First-principles data

Q: What does GGA-PBEsol give for a (101)-oriented film of Ag2InSr2 (ca. 9 Å thick, in the ordered crystal's own setting, outermost Sr sites occupied by Na)?
A: The mean nearest-neighbor separation is 2.931 angstrom, the thickness between the outermost atoms is 9.225 angstrom and the nearest-neighbour distance from a substitution site to the rest of the slab is 2.895 angstrom.

Q: What does r²SCAN give for the AlCoY2(110) surface (P4/mmm) (7.2 Å thick film)?
A: The mean nearest-neighbor separation is 2.953 angstrom, the geometric slab thickness excluding atomic radii is 5.047 angstrom and the separation of the closest pair of atoms is 2.787 angstrom.

Task: estimate the r²SCAN result for the (100) surface of ScRhAu2 (I4/mmm) (3.9 Å film).
Answer: mean nearest-neighbor separation 2.639 angstrom, geometric slab thickness excluding atomic radii 2.100 angstrom and separation of the closest pair of atoms 2.492 angstrom

Task: estimate the r²SCAN result for the (110) surface of NbMo3 (Fm-3m) (4.5 Å film).
Answer: mean nearest-neighbor separation 2.568 angstrom, geometric slab thickness excluding atomic radii 2.319 angstrom and separation of the closest pair of atoms 2.540 angstrom

Task: estimate the GGA-PBEsol result for a (001)-oriented film of AlPt6Y2 (ca. 12 Å thick, in the ordered crystal's own setting, outermost Pt sites occupied by Au).
Answer: mean nearest-neighbor separation 2.584 angstrom, thickness between the outermost atoms 10.02 angstrom and nearest-neighbour distance from a substitution site to the rest of the slab 2.551 angstrom

Task: estimate the r²SCAN result for the (10-11) surface of Cr8Ru5 (R-3m) (3.9 Å film).
Answer: mean nearest-neighbor separation 2.289 angstrom, geometric slab thickness excluding atomic radii 2.944 angstrom and separation of the closest pair of atoms 2.211 angstrom

Task: estimate the GGA-PBEsol result for the AsCNbTi(11-20) surface (P-6m2) (4.9 Å thick film).
Answer: mean nearest-neighbor separation 2.207 angstrom, geometric slab thickness excluding atomic radii 3.822 angstrom and separation of the closest pair of atoms 2.052 angstrom

Task: estimate the HSE06 result for the AgAlMg2Se4(100) surface (I-42m) (5.9 Å thick film).
Answer: mean nearest-neighbor separation 2.400 angstrom, geometric slab thickness excluding atomic radii 6.158 angstrom and separation of the closest pair of atoms 2.300 angstrom

Q: What does r²SCAN give for the AuTiZn2(110) surface (F-43m) (8.8 Å thick film)?
A: The mean nearest-neighbor separation is 2.641 angstrom, the geometric slab thickness excluding atomic radii is 7.576 angstrom and the separation of the closest pair of atoms is 2.611 angstrom.

Q: What does r²SCAN give for the Ba3LaO4(110) surface (Pmn2_1) (11.5 Å thick film)?
A: The mean nearest-neighbor separation is 2.426 angstrom, the geometric slab thickness excluding atomic radii is 10.80 angstrom and the separation of the closest pair of atoms is 2.250 angstrom.

Q: What does HSE06 give for the AlAsGeSr2(010) surface (P2_1/m) (12.8 Å thick film)?
A: The mean nearest-neighbor separation is 2.673 angstrom, the geometric slab thickness excluding atomic radii is 11.02 angstrom and the separation of the closest pair of atoms is 2.375 angstrom.

Task: estimate the GGA-PBEsol result for the Fe2NdSi2(101) surface (I4/mmm) (7.3 Å thick film).
Answer: mean nearest-neighbor separation 2.292 angstrom, geometric slab thickness excluding atomic radii 6.478 angstrom and separation of the closest pair of atoms 2.193 angstrom